DFT results

We ran DFT-r2SCAN on a substitutional Se impurity at the Bi site in La3Cu3Bi4 (space group I-43d, no. 220) (substitution level 1/16) and found that its calculated widest gap near the Fermi level is 0.469 eV and its calculated gap between filled and empty levels is 0.000 eV.
When a substitutional Ag impurity at the Au site in Fr4AuBr3 (space group Cmmm, no. 65) (substitution level 1/4) is calculated with DFT-HSE06, the lattice constant a is 10.67 Å, the lattice constant b is 15.06 Å, the lattice constant c is 5.317 Å, the mean distance from the doped site to its 6 nearest neighbours is 3.841 Å and the change in volume per atom is 0.750 %.
When Sc2HfIr3 (space group P4/mmm, no. 123) is calculated with TM (remark: doubtful: it includes the strain energy of another functional's geometry), the formation energy is -0.93 eV/atom.
When the (110) ordered Ta0.2Nb0.8Mo surface (space group P4/mmm, no. 123) (9.0 Å slab) is calculated with BEEF-vdW (remark: doubtful), the density of states within about 0.2 eV of the Fermi level is 0.931 states/eV per atom.